DFT results

## SrSn3Te4 (space group Pm-3m)
PBEsol results
formation energy: -0.6 eV/atom

## CaCu5-type LaCo5 (space group P6/mmm), ε_biax = -2% in the (0001) plane
PBEsol results
strain normal to the (0001) plane: 1.792 %

## MoReS4 (space group R3m), at a pressure of 6 GPa
r²SCAN+D3(BJ) results
lattice constant a: 3.133 Å
lattice constant c: 34.41 Å
density: 6.991 g/cm³
mean distance to the nearest neighbour: 2.379 Å
shortest distance from S to its first shell of neighbours: 2.368 Å
longest distance from S to its first shell of neighbours: 2.385 Å

## PtNiGe2 (space group Pmc21), uniaxial strain ε = -2% along [001]
PBEsol results
longest distance from Ge to its first shell of neighbours: 2.900 Å
mean transverse strain: 0.805 %

## HfSe2, sheet, -1% biaxial strain in its plane
r²SCAN+SOC results
calculated band gap: 1.1 eV

## W2MoS5Se, 2D slab, uniaxial strain of +0.5% parallel to the shortest primitive vector
HSE06@PBE results
calculated smallest direct gap: 2.262 eV

## SiGe (space group P63/mmc)
LDA results
density of states within about 0.2 eV of the Fermi level: 0.334 states/eV per atom
mean Fermi velocity: 11.91 10⁵ m/s
energy relative to the I-4m2 structure: 44.55 meV/atom

## Bi2RuFeO6 (space group R3), -1.5% biaxial strain in the (0001) plane, other dimensions held
PBEsol results
mean distance to the nearest neighbour: 2.051 Å
shortest distance from Bi to its first shell of neighbours: 2.346 Å
longest distance from Bi to its first shell of neighbours: 2.424 Å

## Rh4Ti3Al (space group Im-3m)
PBE results
formation energy: -0.8 eV/atom

## MgGe2ZrO5 (space group P3m1), +1.5% biaxial strain in (0001), no Poisson relaxation
optB88-vdW results
mean electron effective mass: 0.83 m_e

## 15R-ZnS (space group R3m)
MACE-MPA-0 (machine-learned potential) results
energy relative to the P63mc structure: 1.23 meV/atom

## ZrCo6Ge3Si3 (space group P-6m2)
PBEsol results
lattice constant a: 4.918 Å
lattice constant c: 7.613 Å
density: 7.779 g/cm³
mean distance to the nearest neighbour: 2.379 Å

## Na2CuLaCl6 (space group Fm-3m), at a pressure of 2 GPa
PET-MAD-S 1.6 (machine-learned potential) results
volume: 27 Å³/atom

## P3Sb (space group Pm)
PBEsol results
elastic Debye temperature: 301.8 K

## Sr2HfRuO6 (space group I4/m), +1% biaxial strain in the (100) plane
MACE-MPA-0 (machine-learned potential) results
volume: 13 Å³/atom

## InGaAlAs3 (space group P3m1)
GW (G₀W₀@PBE) results
calculated smallest direct gap: 0.614 eV

## Ga6Al2NP7 (space group Pm)
MACE-MPA-0+D3(BJ) (machine-learned potential) results
shear modulus (Hill average): 41.81 GPa
Young's modulus (Hill average): 108.7 GPa
Poisson's ratio (Hill average): 0.299
Vickers hardness (empirical estimate): 6.314 GPa
longitudinal speed of sound in a polycrystal: 6.156 km/s
transverse speed of sound in a polycrystal: 3.295 km/s

## Sr2ZrFeO6 (space group Fm-3m)
PBEsol results
formation energy: -2.7 eV/atom

## GaBN2 (space group R3m)
HSE03 results
calculated smallest direct gap: 4.499 eV

## MgAl2HfO6 (space group P4/mmm)
r²SCAN+rVV10 results
elastic constant C13: 126.8 GPa
elastic constant C33: 402.3 GPa
elastic constant C44: 113.2 GPa
Poisson's ratio (Hill average): 0.253
longitudinal speed of sound in a polycrystal: 8.029 km/s
transverse speed of sound in a polycrystal: 4.617 km/s

## CoNi6Cu (space group P4/mmm), uniaxial strain ε = -1.6% along [001]
MACE-MPA-0 (machine-learned potential) results
volume: 11 Å³/atom

## MnFeCoNi9 (space group Amm2)
r²SCAN results
remark: doubtful: it includes the strain energy of another functional's geometry
formation energy: -0.1 eV/atom

## MnNiS2 (space group R-3m)
LDA results
volume: 13 Å³/atom

## Ta3WC4 (space group C2/m)
r²SCAN results
density of states within about 0.2 eV of the Fermi level: 0.295 states/eV per atom